DFT results

With WC, we obtain for AlBN2 (P3m1) a theoretical E_gap of 4.04 eV.
Calculations on trigonal ReMo2ZrS8 (P3m1, #156) (+2.4% biaxial strain in the (0001) plane, other dimensions held) with GFN1-xTB (tight binding) (remark: doubtful: it relaxed to a cell whose proportions differ from the given one's by over 8%) yield a theoretical E_gap of 0.00 eV.